First-principles data

B2GP-PLYP-D3(BJ)//ωB97X-D3(BJ) predicts that the gas-phase dissociative ionization e⁻ + InMe2(NH3) → InMe2⁺ + NH3 + 2 e⁻ (remark: not checked against measurements) has a thermochemical threshold energy at 0 K of 6.27 eV.
r²SCAN-D4//ωB97X-D3(BJ) predicts that the gas-phase reaction HN(CH3)2 + SiCl(OSiH3)3 → HCl + Si(OSiH3)3(N(CH3)2) (second reactant: a molecular model of a chloride; surface modeled: silica) (remark: not checked against measurements) has a transition-state enthalpy at 298 K (relative to the separated reactants, singlet path, step 2 of 2) of -23.3 kJ/mol.
ωB97M-V//ωB97X-D3(BJ) gives the gas-phase conversion of TiF4 to Ti(OOH)F3 via protonolysis by H2O2 with release of HF (remark: this method missed its lab check on transition metals' reaction enthalpies) a reaction enthalpy at 298 K of 23.2 kJ/mol, a Gibbs energy of reaction at 100 °C and 1 bar of 24.9 kJ/mol, a Gibbs energy of reaction at 200 °C and 1 bar of 25.2 kJ/mol, a Gibbs energy of reaction at 300 °C and 1 bar of 25.3 kJ/mol and a Gibbs energy of reaction at 400 °C and 1 bar of 25.3 kJ/mol.
r²SCAN ΔSCF on r²SCAN+rVV10 geometries predicts that an O atom (in C2H7HfO3; bonded to C and Hf, and to Hf of the surface; one of 2 alike) of the adsorbed product of the step O-Hf(OMe)3* + H2O → O-Hf(OH)(OMe)2* + MeOH (earlier: Hf(OMe)4 monomer binds at O-H and loses OMe as MeOH) on hydroxylated monoclinic HfO2(-111) surface (2.3 terminal OH/nm², 2.3 bridging OH/nm²) (adsorbed at a surface density of 0.76 × 10¹⁴ per cm²) (remark: not checked against measurements; the product may have lower forms) has a core-level O 1s binding-energy shift (relative to O bonded to C and Hf in gaseous Hf(OMe)4) of 0.05 eV, an initial-state part of the O 1s shift (relative to O bonded to C and Hf in gaseous Hf(OMe)4) of 1.29 eV and a final-state (screening) part of the O 1s shift (relative to O bonded to C and Hf in gaseous Hf(OMe)4) of -1.24 eV.
HSE06-D3(BJ)//r²SCAN+rVV10 with a CCSD(T) cluster correction predicts that the etch step (*O)3SiH + H2O(g) → (*O)3Si(OH) + H2(g) (H2O replacing H) on α-cristobalite SiO2(101) at a single-silanol coverage of 4.9 groups/nm² (computational cell spanning 1.63 nm² in the surface plane) (remark: r2SCAN+rVV10 missed its lab check on barriers) has an activation barrier (from the adsorbed state) of 2.15 eV, a transition-state energy (relative to the separated reactants) of 1.44 eV and a reverse barrier (from the adsorbed products) of 2.62 eV.
HSE06//r²SCAN+rVV10 predicts that the reaction H(surface) + HCl(g) → Cl(surface) + H2(g) on Si(111), with one H on each top Si atom, after replacing 7.8 H per nm² by Cl (1.15 nm² cell) (remark: r2SCAN+rVV10 missed its lab check on metals) has a mean reaction energy (from zero up to this coverage) of -0.57 eV and a mean reaction energy (from 5.2 per nm² up to this coverage) of -0.48 eV.
r²SCAN+rVV10 predicts that the reaction Si-C + H2 → Si-H + H-C of one molecule with one Si-C bond in OSG (SiCOH) with a Si-CH2-Si to Si-O-Si ratio of 1:3 (Si32C16O48H32 cell) (averaged over 3 representative bonds) (remark: barely checked against measurements; the glass is a bond-switching model; probably about 0.2 eV too low, to judge by coupled cluster on molecules) has a transition-state energy (relative to the free gas and the empty glass) of 2.96 eV and an activation barrier (from the molecule's lowest state beside the bond) of 3.04 eV.
transition-state theory on HSE06-D3(BJ)//r²SCAN+rVV10 with a ωB97M-V cluster correction gives the reaction Si2H6(g) → SiH3* + SiH3* (dissociative adsorption; SiH3 goes to the P atom and SiH3 to the Si atom) at the two atoms of one dimer (bare Si and bare P) on otherwise hydrogen-covered silicon (001)-(2×1) surface (cell cross-section 2.36 nm² parallel to the surface) (remark: r2SCAN+rVV10 missed its lab check on barriers) a log10 of the rate constant of crossing the barrier in s⁻¹ (from the adsorbed state, 800 °C) of 9.5 and a log10 of the rate constant of crossing the barrier in s⁻¹ (from the adsorbed state, 1000 °C) of 10.0.
ωB97M-V//ωB97X-D3(BJ) predicts that the gas-phase dissociative electron attachment e⁻ + IrF2(OH) → IrF2⁻ + OH (remark: not checked against measurements) has a thermochemical threshold energy at 0 K of -0.06 eV.
RPBE//rev-vdW-DF2 predicts that the reaction Co(CH3CH(CH3)NCHCNCH(CH3)CH3)(iPr-dad)* → Co(iPr-dad)* + CH3CH(CH3)NCHCNCH(CH3)CH3* on Co/Si-terminated CoSi(100) (iPr-dad: 1,4-diisopropyl-1,4-diazabutadiene) (remark: the saddle has no imaginary mode on a rigid slab; close to its periodic image, so may depend on the cell's size; the barrier may be too low, as DFT didn't follow the whole path) has an activation barrier from the adsorbed reactant of 0.99 eV.
r²SCAN+rVV10//rev-vdW-DF2 gives solid Ga(PEt3)Cl3 (P21/c molecular crystal with 4 formula units in the primitive unit cell) (remark: the same calculation in rev-vdW-DF2 missed its lab check on differences between like compounds) a static sublimation energy (no vibrations) of 125.0 kJ/mol and a sublimation enthalpy at 298 K (estimated as the static energy minus 2RT) of 120.0 kJ/mol.
HSE06 on r²SCAN+rVV10 geometries predicts that Pca2₁ Hf0.5Zr0.5O2 with 12.5% Ce on the cation sites (stress-free, Hf14Zr14Ce4O64 SQS supercell, one configuration) (remark: not checked against measurements) has a computed band gap (counting any defect levels) of 3.87 eV.
ωB97X-D3(BJ) predicts that the formation of In(SiCl3)Cl2 from InCl3 and SiCl2 via gas-phase insertion has a In-Cl distance (broken bond, in the product) of 3.72 Å, a In-Cl Mayer bond order (broken bond, in the product) of 0.04, a In-Si distance (new bond in the product) of 2.52 Å, a In-Si Mayer bond order (new bond in the product) of 0.89, a Si-Cl distance (new bond in the product) of 2.03 Å and a Si-Cl Mayer bond order (new bond in the product) of 1.21.
HSE06 + Boltzmann transport with a constant mean free path gives La3Pt4Zn4 [Immm] (r2SCAN structure, axes a < b < c) (remark: not checked against measurements) a transverse orbital magnetoresistance Δρ/ρ (averaged over three axes, with field times mean free path at 100 T nm) of 2.9 %, a transverse orbital magnetoresistance Δρ/ρ (averaged over three axes, with field times mean free path at 1000 T nm) of 62 %, a longitudinal orbital magnetoresistance Δρ/ρ (averaged over three axes, with field times mean free path at 100 T nm) of 1.5 % and a longitudinal orbital magnetoresistance Δρ/ρ (averaged over three axes, with field times mean free path at 1000 T nm) of 21 %.
PBEsol on rescaled r²SCAN geometries predicts that a fluorine interstitial in Ni2Si [Pnma] (energetically preferred site, F with 1 Si and 3 Ni neighbors, HF as the F source, H2 released) (remark: not checked against measurements) has a solution energy (without zero-point energy) of 4.10 eV and a solution energy (with zero-point energy from r2SCAN) of 4.04 eV.
r²SCAN+rVV10//rev-vdW-DF2 gives the reaction Ru(EtCp)(dmpd)* → Ru(CH3C(CH)CHC(CH2)CH3)(EtCp)* + H* on Ru(0001) precovered with 7.5 O per nm² (1.59 nm² cell, dmpd: 2,4-dimethylpentadienyl) (remark: the same calculation in rev-vdW-DF2 missed its lab check on clean surfaces' barriers; any barrier to entering the layer is left out) an energy of the transition state relative to the gas-phase reactant of -1.25 eV.